With r2SCAN meta-GGA, we obtain for CaMoNiP2 (I-4m2, #119) an average Bader volume of Ca of 13.9 Å3, an average Bader volume of Mo of 15.6 Å3, an average Bader volume of Ni of 12.8 Å3 and an average Bader volume of P of 21.8 Å3.

Calculations on C7H13Cl2N3O2 (P21) with r2SCAN+rVV10 shifted to the HSE06 gap yield an absorption threshold for vertical transitions at α = 1 μm⁻¹ of 5.65 eV, a theoretical absorption onset relative to the band gap of 0.04 eV, an absorption threshold for vertical transitions at α = 10 μm⁻¹ of 5.72 eV, an α_dir(589 nm) of 0.00 per μm and an ideal solar conversion efficiency of a 0.5 micron thick PV cell without phonon-assisted absorption of 0.0 %.

With r2SCAN shifted to the HSE06 gap, we obtain for MgO5SrU (C2/c, #15) an index of refraction at 589 nm for light polarized 8° from the c-axis of 1.90, a refractive index at 589 nm for light polarized along b of 1.91 and a refractive index at 589 nm nearly parallel to a* of 1.94.

With r2SCAN meta-GGA, we obtain for Y2Cu2O2TeS (P4mm) a hole eff. mass (ab plane) of 0.44 m₀ and a m*h,∥c of 4.0 m₀.

Calculations on MgPt3Sn4Sr2 (P-4m2, #115) with r2SCAN meta-GGA yield a minimum platinum–tin bond distance d_min of 2.66 angstrom, a minimum magnesium–tin bond distance d_min of 2.79 angstrom and a minimum strontium–tin bond distance d_min of 3.48 angstrom.

With r2SCAN+rVV10, we obtain for LaSe6Tl3Tm2 (C2/m, #12) a formation energy per atom of -1.60 eV atom⁻¹.

Calculations on MnOSbSm (P4/nmm, #129) with r2SCAN meta-GGA yield a B/G of 1.88, a longitudinal acoustic velocity of 4.13 km s⁻¹, a transverse elastic wave velocity vt of 2.30 km s⁻¹, a mean sound velocity vm of 2.56 km s⁻¹, a Debye temperature (ΘD) of 280 K and a κ_min of 0.65 W/m·K.

Calculations on IrZn2 (Cmcm, #63) with r2SCAN meta-GGA yield an iridium 5d density of states at the Fermi energy per eV per iridium atom of 0.27 and a zinc 3d density of states at the Fermi energy per eV per zinc atom of 0.009.

Calculations on B2 VRu (Pm-3m) with r2SCAN meta-GGA yield a vanadium 3d density of states at the Fermi energy per eV per vanadium atom of 1.29 and a ruthenium 4d density of states at the Fermi energy per eV per ruthenium atom of 0.58.

Calculations on La3O7Sb (Cmcm, #63) with r2SCAN meta-GGA yield a theoretical VBM–CBM gap of 3.59 eV.

With r2SCAN+rVV10, we obtain for C20H13IO2S (P-1) a Bader partial charge averaged over C sites of 0.00 e, a Bader partial charge averaged over H sites of 0.07 e, a Bader partial charge averaged over O sites of -1.24 e, a Bader partial charge averaged over S sites of 1.39 e and a Bader partial charge averaged over I sites of 0.15 e.

Calculations on Mn(PO4)(OH) (P-1) with r2SCAN+U yield a theoretical VBM–CBM gap of 1.49 eV.

With r2SCAN+rVV10, we obtain for Br8K2NpSr (P2/m, #10) an electron band mass of 19.00 m₀.

With r2SCAN meta-GGA, we obtain for Na3Pu3S8Sn (R-3m, #166) a total DOS at the Fermi energy calculated with SOC of 0.36 per eV per atom.

Calculations on Ca3N4U (P2/c, #13) with r2SCAN meta-GGA yield an electron effective mass mn* (density of states) of 3.7 m₀, a NC (300 K) of 1.8e+20 per cm³, a splitting between the lowest and second-lowest conduction bands of 0.29 eV, a hole mass of 8.1 m₀, a mh* (DOS) of 11 m₀ and a valence band effective density of states Nv at room temperature of 9.6e+20 per cm³.

Calculations on CsEuS4Si (P2_12_12_1, #19) with r2SCAN+rVV10 yield an incompressibility of 24 GPa.